crystal & system & functional & remark & adsorption energy (negative if bound) [eV] \\
\hline
AlCl₃ adsorbate on a hydroxylated Y₂O₃(111) surface (bixbyite structure) with a bridging OH coverage of 3.1 per nm² & adsorbed as the whole molecule, 0.52 per square nanometre & RPBE-D3//r2SCAN+rVV10 & not checked against measurements; counts from the monomer, though the vapour can be largely dimers & -3.57 \\
AlMe3 adsorbed on β-Si3N4(0001) with 6.0 NH2 and 6.0 NH per nm² & not dissociated, surface concentration 0.67E14 cm-2 & rev-vdW-DF2//r2SCAN+rVV10 & not checked against measurements; counts from the monomer, though the vapour can be largely dimers & -1.29 \\